First-principles data

Formula & Functional & Remark & Bond dissociation energy at 0 K [eV] \\
\hline
vapor-phase elimination of atomic Cl from CrO2Cl2 to give CrO2Cl & CCSD(T)//ωB97X-D3(BJ) & not checked against measurements; some of this molecule's thresholds have a large triples correction; spin-contaminated & 3.44 \\
the gas-phase dissociation BBr3(CO) → BBr2(CO) + Br & ωB97M-V//ωB97X-D3(BJ) & not checked against measurements & 2.66 \\
gas-phase dissociation SnMe3(CF3) → SnMe2(CF3) + CH3 & r2SCAN-D4//ωB97X-D3(BJ) & not checked against measurements & 2.70 \\
vapor-phase elimination of atomic Cl from InClI2 to give InI2 & ωB97M-V//ωB97X-D3(BJ) & not checked against measurements & 3.64 \\
vapor-phase elimination of atomic Cl from MoH2Cl4 to give MoH2Cl3 & PBE0-D3(BJ)//ωB97X-D3(BJ) & not checked against measurements; the neutral has a lower form & 1.92 \\
the gas-phase dissociation HfCp2Br → HfCpBr + Cp & PBE0-D3(BJ)//ωB97X-D3(BJ) & not checked against measurements; a ground state's spin is unsure & 4.58 \\
vapor-phase elimination of atomic O from NbO(NH2) to give Nb(NH2) & PBE0-D3(BJ)//ωB97X-D3(BJ) & not checked against measurements & 7.04 \\
gas-phase dissociation GaMe2(OEt) → GaMe2 + OEt & CCSD(T)//ωB97X-D3(BJ) & not checked against measurements; a structure keeps a stray imaginary mode & 4.22 \\